DFT results

According to r2SCAN meta-GGA, Ni2ZrSn (space group Fm-3m) has a bulk modulus K of 162 GPa.
According to r2SCAN meta-GGA, orthorhombic TiTa6W5 (space group Immm) has a bulk modulus K of 238 GPa.
At the r2SCAN+rVV10 level, monoclinic NaLiGa2Si4O12 (space group C2) shows a bulk modulus K of 130 GPa.
At the r2SCAN meta-GGA level, cubic MgHf3N4 (space group Pm-3m) shows a bulk modulus K of 260 GPa.
According to r2SCAN+U+rVV10, spinel MnFe2O4 (space group Fd-3m) has a bulk modulus K of 176 GPa. As measured, it has a bulk modulus of 185 GPa (spinel).
At the r2SCAN meta-GGA level, orthorhombic Y5Si6 (space group Cmmm) shows a bulk modulus K of 95 GPa.
At the DFT-LDA level, magnesium aluminium oxide spinel (space group Fd-3m) shows a bulk modulus K of 203 GPa. Experimentally, MgAl2O4 (Fd-3m) has a bulk modulus of 195 GPa (spinel, isothermal).
At the r2SCAN+rVV10 level, tetragonal Pb31MoSe32 (space group I4/mmm) shows a bulk modulus K of 54 GPa.
At the r2SCAN+rVV10 level, rhombohedral SnSbTe3 (space group R-3) shows a bulk modulus K of 25 GPa.
According to r2SCAN meta-GGA, triclinic Mg2Zr5O12 (space group P-1) has a bulk modulus K of 184 GPa.
At the r2SCAN+rVV10 level, tetragonal Fe4Co (space group I4/mmm) shows a bulk modulus K of 198 GPa.
According to r2SCAN+rVV10, NdTaO4 (space group C2/c) has a bulk modulus K of 156 GPa.
According to r2SCAN meta-GGA, cubic Y3ZrN4 (space group Pm-3m) has a bulk modulus K of 192 GPa.
According to r2SCAN meta-GGA, Hf7TiO16 (space group P-1) has a bulk modulus K of 203 GPa.
According to r2SCAN+U, monoclinic YMnW2O8 (space group Pc) has a bulk modulus K of 127 GPa.
At the r2SCAN+U level, orthorhombic Mn(BF4)F (space group Pnma) shows a bulk modulus K of 25 GPa.
At the r2SCAN meta-GGA level, triclinic TbCuW2O8 (space group P-1) shows a bulk modulus K of 123 GPa.
According to r2SCAN+rVV10, monoclinic Bi3SbSe3 (space group P21/m) has a bulk modulus K of 26 GPa.
At the DFT (PBEsol) level, hexagonal Ti2HgN (space group P63/mmc) shows a bulk modulus K of 162 GPa.
At the r2SCAN+U level, orthorhombic neodymium orthochromite (space group Pnma) shows a bulk modulus K of 193 GPa.
According to r2SCAN meta-GGA, triclinic CaSi2O5 (space group P-1) has a bulk modulus K of 136 GPa. Experimentally, CaSi2O5 (titanite A2/a, C2/c) has a bulk modulus of 178.2 GPa (isothermal, A2/a phase stable above about 0.2 GPa, K' fixed at 4, high-pressure X-ray diffraction).
At the r2SCAN meta-GGA level, YNiAl (space group P-62m) shows a bulk modulus K of 99 GPa.
According to r2SCAN meta-GGA, LiMgPdSn-type VFeCoAl has a bulk modulus K of 181 GPa.
At the r2SCAN+U level, triclinic MgMnB2O5 (space group P-1) shows a bulk modulus K of 124 GPa.
According to r2SCAN+rVV10, orthorhombic Y4OsTe (space group Pnma) has a bulk modulus K of 62 GPa.
At the r2SCAN meta-GGA level, Zn15RuO16 (space group P1) shows a bulk modulus K of 143 GPa.
According to r2SCAN+rVV10, trigonal TaSeS (space group P3m1) has a bulk modulus K of 46 GPa.
According to r2SCAN+U, zinc gallium oxide spinel has a bulk modulus K of 197 GPa. In the lab, it shows a bulk modulus of 233 GPa (spinel).
At the r2SCAN+rVV10 level, orthorhombic Rb3NbTe2Se2 (space group Pnma) shows a bulk modulus K of 16 GPa.
At the r2SCAN+rVV10 level, trigonal MgZnTeS (space group P3m1) shows a bulk modulus K of 54 GPa.
According to DFT (PBEsol), monoclinic MgZr5N6 (space group C2/m) has a bulk modulus K of 248 GPa.
At the r2SCAN+U level, monoclinic LiMoO3 (space group Cc) shows a bulk modulus K of 138 GPa.